harmonic transition-state theory on rev-vdW-DF2 gives the reaction Al(CH3CH(CH2)CH3)2(CH2CHCH2)* → Al(CH3CH(CH2)CH3)(CH2CHCH2)* + CH3CH(CH2)CH3* on Al/Co-terminated CoAl(110) (remark: this method missed its lab check on barriers; a bond is so stretched that an adsorbate may be little more than its pieces; the program warned about an electronic state) a log10(kf/s⁻¹) at 200 °C of 8.0, a log10(kf/s⁻¹) at 300 °C of 8.7 and a log10(kf/s⁻¹) at 400 °C of 9.2.
binary-encounter-Bethe (BEB) theory on Hartree-Fock orbitals with an ωB97M-V threshold predicts that gaseous B(CF3)2 (name: bis(trifluoromethyl)boron) (remark: not checked against measurements) has a total electron-impact ionization cross section at 100 eV of 9.50 Å², a total electron-impact ionization cross section at 200 eV of 8.96 Å², a total electron-impact ionization cross section at 500 eV of 6.04 Å² and a total electron-impact ionization cross section at 1000 eV of 3.88 Å².